compound	space group	case	measured	functional	remark	result
indium gallium aluminum nitride (InGaAlN₃)	Cm	silicon atom occupying an indium lattice site (site 1 of 2), substitution level 1/6	-	DFT (PBE)	-	cell length a 12.10 angstrom; length of lattice vector b 3.270 angstrom; lattice constant c 7.811 angstrom; mean dopant-site bond length (CN = 4) 1.804 angstrom; change in cell volume per atom -2.103 %
Si₂GeSn	P3m1	(112̄0) surface, 6.1 Å thick hydrogen-passivated film	-	DFT (PBEsol)	-	slab thickness between the outermost non-H nuclei 4.289 angstrom; shortest distance between non-H atoms 2.355 angstrom
zinc aluminum gallium oxide (Zn₃AlGaO₆)	Pm	-	-	DFT (PBE)	-	directional harmonic mean hole mass ⟨1/m_h*⟩⁻¹ 1.118 m0; ΔH_mix relative to Zn₃Ga₂O₆ (R3m) and Zn₃Al₂O₆ (R3m) 0.779 meV atom⁻¹
aluminum indium nitride (Al₂InN₃)	Cmc2₁	-	-	MACE-MPA-0 (machine-learned potential)	-	transverse acoustic velocity v_T in polycrystalline form 4.397 km s⁻¹; Debye temperature derived from elastic moduli 634.5 K
dipotassium hexachlorotungstate (K₂WCl₆)	Fm3̄m	(111) surface, 11.5 Å thick	-	DFT (PBE)	-	⟨d_NN⟩ 2.608 angstrom; geometric slab thickness excluding atomic radii 8.570 angstrom; minimum distance between any two atoms 2.376 angstrom
intermetallic Au₃Ag₃Sn₂	P6̄m2	-	-	DFT (PBEsol)	doubtful	density of electronic states g(E) within roughly 0.4 eV on either side of the Fermi level 0.313 states/eV per atom
SnSb₂Te₄	R3̄m	2D sheet, 2-layer slab	-	DFT-LDA	-	cleavage energy 0.34 J m-2
calcium magnesium antimonide (CaMg₂Sb₂)	P3̄m1	(101̄1) surface, 14.2 Å thick	-	DFT (PBEsol)	-	calculated E_g (direct) 1.004 eV
Hf₄PtS₈Se₂	Cm	2D sheet, 2-layer slab	-	DFT (PBE)	-	calculated E_g (direct) 0.840 eV
niobium molybdenum aluminum carbide (NbMoAlC)	P6̄m2	neutral native carbon interstitial, pure-element reservoirs, 32-atom supercell	-	RPBE	doubtful: it includes the strain energy of another functional's geometry	ΔE_f 0.87 eV
CuAl2-type chromium diantimonide	I4/mcm	(101) surface, 4.3 Å thick	-	DFT-LDA	-	E_vac − E_F 4.25 eV
barium tin sulfide (Ba₂SnS₄)	P2₁/c	arsenic atom occupying a sulfur lattice site (site 1 of 4), substitution level 1/16	-	HSE06@PBE	-	calculated gap between the highest occupied and lowest unoccupied levels 1.343 eV; total spin magnetic moment of the cell 1 μ_B; highest spin magnetic moment among all atomic sites 0.261 μ_B
δ-gallium monoselenide	-	2D sheet, 2-layer slab	GaSe (phase not stated): electron affinity 3.35 eV	PBE+D4	-	electron affinity 4.07 eV
yttrium scandium nitride (YScN₂)	P4/mmm	(110) surface, 7.0 Å thick	-	PW91	-	electron affinity 3.01 eV
WSSe	P3̄m1	2D sheet, 3-layer slab	-	r²SCAN+D3(BJ)	-	⟨d_NN⟩ 2.450 angstrom; out-of-plane distance between the outermost atoms 16.01 angstrom; average interlayer spacing 6.389 angstrom
Hf3ZnN	Cmcm	neutral Zn interstitial, 30-atom cell, from the pure elements	-	DFT-LDA	doubtful: it includes the strain energy of another functional's geometry	ΔE_f 2.16 eV
barium nickel tungstate (Ba₂NiWO₆)	Fm3̄m	-	ordered moment 2.3 μB (perovskite, for Ni, neutron diffraction)	PBEsol0	-	highest spin magnetic moment among all atomic sites 1.735 μ_B
A15 trimolybdenum silicide	Pm3̄n	aluminum atom occupying a silicon lattice site, substitution level 1/8	-	DFT (PBE)	-	cell length a 4.916 angstrom; mean dopant-site bond length (CN = 12) 2.766 angstrom; change in cell volume per atom 0.462 %
Li₃SbTe₄	P4̄3m	-	-	PBE0@PBE	doubtful	calculated width of the largest electronic gap close to E_F 2.263 eV
cubic strontium titanium trioxide	Pm3̄m	neutral oxygen vacancy, calculated in a cell of 40 atoms	-	DFT (PBE)	-	average outward displacement of the defect's nearest neighbors 0.083 angstrom; largest displacement magnitude among host-lattice atoms 0.108 angstrom
TiVO4	Pc	(010) surface, 9.1 Å film	-	r2SCAN meta-GGA	-	electron affinity 5.42 eV
indium gallium aluminum nitride (In₂GaAl₃N₆)	Cm	zirconium atom occupying an indium lattice site (site 1 of 2), substitution level 1/6	-	DFT (PBEsol)	-	cell length a 12.04 angstrom; length of lattice vector b 3.247 angstrom; lattice constant c 7.754 angstrom; mean dopant-site bond length (CN = 4) 2.069 angstrom; change in cell volume per atom 0.725 %
beryllium cobalt silicide (BeCo₂Si)	Fm3̄m	(110) surface, 5.6 Å thick	-	DFT (PBEsol)	-	density of electronic states g(E) within roughly 0.2 eV on either side of the Fermi level 0.705 states/eV per atom
zinc blende SiGe	F4̄3m	-	Si0.5Ge0.5 (alloy, amorphous): optical gap 1.45 eV (film, hydrogenated a-Si,Ge:H, about 50 at.% Ge, glow discharge, Tauc plot)	r²SCAN+rVV10	-	calculated E_g 0.73 eV
indium gallium aluminum oxide (InGaAl₂O₆)	R3	neutral native gallium interstitial, calculated in a cell of 40 atoms	-	DFT (PBE)	-	largest displacement magnitude among host-lattice atoms 1.443 angstrom
intermetallic RuCuAl₁₂	Amm2	gallium atom occupying an aluminum lattice site (next to 9 Al and 2 Ru), substitution level 1/48	-	r2SCAN meta-GGA	-	mean dopant-site bond length (CN = 11) 2.834 angstrom; change in cell volume per atom 0.049 %
Ge₃Si₃N₈	R3	neutral nitrogen vacancy (next to 1 Ge and 2 Si), calculated in a cell of 28 atoms	-	DFT (PBEsol)	-	total spin magnetic moment of the cell 1 μ_B; highest spin magnetic moment among all atomic sites 0.192 μ_B
magnesium nickel sulfide (MgNi₄S₆)	R3̄	-	-	DFT (PBEsol)	-	density of electronic states g(E) within roughly 0.4 eV on either side of the Fermi level 0.586 states/eV per atom
HfGe₅N₈	I4̄	neutral nitrogen vacancy (next to 3 Ge), calculated in a cell of 28 atoms	-	DFT (PBEsol)	doubtful	total spin magnetic moment of the cell 0.480 μ_B; highest spin magnetic moment among all atomic sites 0.076 μ_B
tantalum niobium phosphide (Ta₂NbP₃)	-	film with its surfaces parallel to the (101̄0) planes, film thickness ca. 10 Å, Miller–Bravais indices {11-20} in the underlying hexagonal lattice	-	DFT (PBEsol)	-	cell length a 3.322 angstrom; length of lattice vector b 5.693 angstrom; ⟨d_NN⟩ 2.482 angstrom; out-of-plane distance between the outermost atoms 8.313 angstrom
InAl₂PAs₂	Cm	-	-	DFT (PBEsol)	-	volume 23.6 Å3/atom
AgIn2	-	(101) film, about 9 Å thick	-	DFT-LDA	doubtful	density of electronic states g(E) within roughly 0.2 eV on either side of the Fermi level 0.388 states/eV per atom